Within rev-vdW-DF2, a free-standing 2D crystal of indium suboxide (In<sub>2</sub>O) is found to have a work function Φ of 4.42 eV.
Within DFT-HSE06, a free-standing 2D crystal of PbSnSe<sub>2</sub> (bilayer, 180° twist, Pb on top of Se) (remark: doubtful) is found to have a work function Φ of 5.50 eV.
Within HSE06+D3(BJ), a free-standing 2D crystal of Ni<sub>3</sub>GeTe<sub>2</sub> is found to have a work function Φ of 4.53 eV.
A sheet of CoSe (two layers, parallel, Se over a hollow) was studied in HSEsol, where its work function Φ equals 4.61 eV.
Within r2SCAN+D3(BJ), a free-standing 2D crystal of InGaSSe<sub>2</sub> (parallel-stacked bilayer, Se on top of Se) (remark: doubtful: the k-mesh, or the interpolation on it, may be too coarse) is found to have a work function Φ of 3.98 eV.
Within r2SCAN+D3(BJ), a free-standing 2D crystal of InSb<sub>2</sub>Te<sub>4</sub> (bilayer, one layer rotated by 180°, Te directly above Te) is found to have a work function Φ of 4.61 eV.
Within r2SCAN+D3(BJ), a sheet of TaS2 (two layers, turned 180°, S over S) is found to have a work function Φ of 6.07 eV.
A free-standing 2D crystal of Ni<sub>2</sub>AsSe<sub>2</sub> (parallel bilayer, Se-on-As stacking) was studied in MVS, where its work function Φ equals 5.68 eV.
Within r2SCAN+rVV10+SOC, a sheet of MnSeTe (remark: doubtful) is found to have a work function Φ of 4.79 eV.
Within r2SCAN+rVV10, a sheet of Mn2SSe2 (two layers, turned 180°, Se over Se) is found to have a work function Φ of 5.67 eV.
A free-standing 2D crystal of Ni<sub>3</sub>GaTe<sub>2</sub> (parallel-stacked bilayer, Te on top of Te) was studied in DFT (LDA), where its work function Φ equals 4.50 eV.
Within HSE06+D3(BJ), a free-standing 2D crystal of Co<sub>2</sub>AsTe<sub>2</sub> (parallel bilayer, Te-on-Co stacking) (remark: doubtful) is found to have a work function Φ of 5.02 eV.
A sheet of HfBiTe (two layers, turned 180°, Te over Bi) was studied in r2SCAN+D3(BJ), where its work function Φ equals 4.66 eV.
A free-standing 2D crystal of SnAsSe<sub>3</sub> was studied in BEEF-vdW, where its work function Φ equals 5.47 eV.
Within TM, a sheet of Ni2SnTe2 (two layers, parallel, Te over Te) is found to have a work function Φ of 4.87 eV.
Within rev-vdW-DF2, a free-standing 2D crystal of GeSb<sub>2</sub>Se<sub>4</sub> (parallel bilayer, Se-on-Ge stacking) (remark: doubtful: the k-mesh, or the interpolation on it, may be too coarse) is found to have a work function Φ of 5.76 eV.
A free-standing 2D crystal of Mn<sub>2</sub>Ga<sub>2</sub>Se<sub>5</sub> was studied in rVV10 (remark: not the ground state), where its work function Φ equals 4.24 eV.
Within r2SCAN+rVV10, a free-standing 2D crystal of NbSeTe (remark: doubtful) is found to have a work function Φ of 5.20 eV.
Within HSE06+D3(BJ), a free-standing 2D crystal of Ta<sub>2</sub>CSeTe (remark: doubtful) is found to have a work function Φ of 5.03 eV.
Within v2-sregTM, a free-standing 2D crystal of TaNbCSe<sub>2</sub> (remark: doubtful) is found to have a work function Φ of 5.14 eV.
Within DFT (LDA), a free-standing 2D crystal of SnZnS<sub>2</sub> (untwisted bilayer, S facing a hollow of the other layer) (remark: doubtful) is found to have a work function Φ of 3.65 eV.
A free-standing 2D crystal of InSb<sub>2</sub>Se (parallel bilayer, Sb-on-Se stacking) was studied in r2SCAN+D3(BJ) (remark: doubtful), where its work function Φ equals 5.34 eV.
Within rev-vdW-DF2, a sheet of FeCl2 (two layers, parallel, Cl over a deeper Cl) is found to have a work function Φ of 5.69 eV.
A free-standing 2D crystal of WSTe (bilayer, 180° twist, S on top of W) was studied in DFT-r2SCAN (remark: doubtful), where its work function Φ equals 3.07 eV.
A sheet of ErHCl (two layers, parallel, Cl over Cl) was studied in rVV10, where its work function Φ equals 4.52 eV.